HSE run on beta-Ga2O3, substitutional aluminum impurity at the gallium site next to a substitutional nitrogen impurity at the oxygen site finished: binding energy (positive if they attract) (Al_Ga(0) + N_O(+1) → Al_Ga–N_O(+1)) = -0.08 eV, binding energy (positive if they attract) (Al_Ga(0) + N_O(0) → Al_Ga–N_O(0)) = -0.11 eV, binding energy (positive if they attract) (Al_Ga(0) + N_O(-1) → Al_Ga–N_O(-1)) = -0.17 eV
HSE run on HfO2 (Pca21), F on O's site next to Sr on Hf's site (remark: the host may rearrange around F_O–Sr_Hf(+2); the host may rearrange around Sr_Hf(+2)) finished: binding energy (positive if they attract) (Fermi level at the host's own trapped hole's level) = 0.10 eV